Calculated properties

According to DFT (r2SCAN), AgZn2F6 (C2/m) (remark: elastically unstable) has a mass density of 5.18 g/cc.